Calculated properties

Compound	Space group	System	Method	Remark	pre-exponential term of the formula-unit diffusion coefficient for net transport in the c direction (not a tracer diffusivity) [cm²/s]
IrSi	Pnma	stoichiometric crystal	r2SCAN + transition-state theory with r2SCAN vibrations	this method missed its lab check on diffusion in compounds; the perfect crystal would probably distort at 0 K; a lower path may exist; the crystal distorts easily, so it may depend on the cell; may not be converged with the cell's size	0.006